- ZrPd2 (I4/mmm), on the lattice of TiPd2: N12 (remark: doubtful) mean Fermi velocity 3.964 10⁵ m/s
- ordered In$_{0.25}$Ga$_{0.25}$Al$_{0.5}$N (R$\bar{3}$m, #166), at a pressure of 5 GPa: r2SCAN change in volume -1.959 %
- MgHg4Te5 (R3m), on the lattice of CdHg4Te5: HISS calculated band gap 0.60 eV
- CuAlSn (F-43m): HSE06 formation energy -0.04 eV per atom
- NbNi$_{2}$ (Immm, #71): PET-OMat-S (machine-learned potential) shear modulus (Hill average) 59.35 GPa, Young's modulus (Hill average) 161.0 GPa, Poisson's ratio (Hill average) 0.356, longitudinal speed of sound in a polycrystal 5.479 km/s, transverse speed of sound in a polycrystal 2.591 km/s, elastic Debye temperature 367.6 K
- ordered Ga$_{0.5}$Al$_{0.5}$P (P$\bar{4}$m2, #115), at a pressure of 4.5 GPa: TM volume 19.3 Å³ per atom
- beta1-Cu$_{3}$Al, biaxially strained by -1% in the (111) plane: PBEsol (remark: without LO-TO splitting) highest zone-center phonon frequency 312 cm⁻¹
- ordered ScAl$_{0.5}$In$_{1.5}$Se$_{3}$ (Cm, #8): MACE-MPA-0 (machine-learned potential) bulk modulus 36 GPa
- GaAl$_{2}$P$_{3}$ (C222, #21): HSE06 (remark: doubtful: it includes the strain energy of another functional's geometry) formation energy -0.65 eV per atom
- Zr$_{3}$AuAl$_{3}$Si$_{2}$ (P$\bar{6}$2m, #189): vdW-DF3-opt1 formation energy -0.65 eV per atom
- In$_{2}$HfBr$_{2}$I$_{4}$ (C2/m, #12): r2SCAN calculated band gap 2.25 eV
- TaNb$_{3}$AsBi$_{3}$ (Pmm2, #25), [010] axis strained uniaxially by -2.4%: PBEsol density of states within about 0.2 eV of the Fermi level 0.288 states/eV per atom, energy relative to the unstrained cell 3.792 meV/atom, uniaxial stress, positive in tension -2.320 GPa
- Ti6InGaN2 (Fm-3m): optB88-vdW (remark: doubtful: the cell and its end members may not have kept one structure) energy of mixing from Ti3InN and Ti3GaN in the Pm-3m structure 7.429 meV/atom
- SrMg$_{2}$As$_{2}$O$_{8}$ (R$\bar{3}$, #148): r2SCAN (remark: doubtful: two programs disagree under PBEsol) static dielectric constant 16.1
- ordered Hg$_{0.8}$Zn$_{0.2}$S (I$\bar{4}$m2, #119), [100] axis strained uniaxially by +0.5%: PET-OMAD-S (machine-learned potential) lowest optical phonon at the zone centre (negative if imaginary) 14.88 cm⁻¹
- CSi$_{3}$ (P$\bar{6}$m2, #187): r2SCAN lattice constant a 3.422 Å, lattice constant c 11.69 Å, density 2.697 g/cm³, mean distance to the nearest neighbour 2.028 Å, shortest distance from C to its first shell of neighbours 1.916 Å, longest distance from C to its first shell of neighbours 2.053 Å
- PtSiS (Pca21), at 5 GPa: HSE06 calculated smallest direct gap 2.484 eV
- In$_{2}$N (R$\bar{3}$m, #166): r2SCAN+SOC density of states within about 0.2 eV of the Fermi level 0.246 states/eV per atom
- AgBS$_{2}$ (C2/c, #15), biaxially strained by -3% in the (001) plane: PET-OMat-S+D3(BJ) (machine-learned potential) (remark: without LO-TO splitting) highest zone-center phonon frequency 813 cm⁻¹
- Ag$_{2}$ZnBr$_{4}$ (I$\bar{4}$, #82): r2SCAN+SOC hole mass (harmonic mean over directions) 1.377 m_e
- AgF (P6$_{3}$/mmc, #194): PET-OMat-S (machine-learned potential) (remark: without LO-TO splitting) highest zone-center phonon frequency 292 cm⁻¹
- YAlCO (R-3m): MACE-MPA-0 (machine-learned potential) volume 13.6 Å³ per atom
- Na$_{3}$Ba$_{2}$CaP$_{2}$Bi (Amm2, #38): PBEsol volume 28.1 Å³ per atom
- AgBiOSe (P4/nmm, #129), biaxially strained by +1.5% in the (110) plane: r2SCAN volume 19.5 Å³ per atom